DFT results

AlInPAs [Pm, monoclinic]; DFT-PBE; crystallographic density Dx 4.139 g/cc; mean nearest-neighbour distance 2.471 Å; lattice constant a 7.149 Å; b 4.124 Å; c lattice constant 7.154 Å; lattice angle β of the conventional cell 109.6 deg
VS2 [R-3m, rhombohedral], two-dimensional structure, 2 layers thick; PBE+D3(BJ); work function 5.48 eV
Zr3Ge3N8 [R3], C substituting for N (next to 3 Ge), 1 in 16; DFT-PBE; ΔE_sub 1.83 eV
ferroelectric NaNO2, (010)-oriented surface, 10.8 Å thick film; BLYP; computed bandgap energy 1.98 eV; vs observed: bulk NaNO2 (Imm2): optical gap 3.14 eV (single crystal, 298 K, approximate, optical absorption edge)
MgCdZnO3 [Imm2, orthorhombic], (100)-oriented surface, 10.0 Å thick film; DFT (LDA); computed minimum vertical band gap 0.920 eV
Cs3HBr2 [P-6m2], (11-20) surface, 7.3 Å film; HSE06@PBE; computed minimum vertical band gap 3.107 eV
MoSi2-type FeAl2 [I4/mmm], (100) surface, 4.5 Å film; MACE-MPA-0 (machine-learned potential); specific surface energy 2.03 J/m^2
In2AlP3 [P3m1, trigonal]; LAK; computed max. energy gap near EF 2.144 eV; computed E_gap (HOMO-LUMO) 2.144 eV
GaAl2P3 [Imm2, orthorhombic], (010)-oriented surface, 17.5 Å thick film; PBE0@PBE; VBM depth below vacuum 6.35 eV
K2MgZnF6 [Fm-3m, cubic], neutral magnesium on the potassium site (Mg_K), 30-atom supercell, referenced to the pure elements; MACE-MPA-0 (machine-learned potential); ΔEf 1.13 eV
ZrSnSe3Te [P3m1]; PBE+D3(BJ); lattice constant a 3.824 Å; c lattice constant 12.36 Å
HfCd [P4/nmm, tetragonal]; WC; mean density of states in a window of roughly ±0.2 eV centred on EF 0.581 states/eV per atom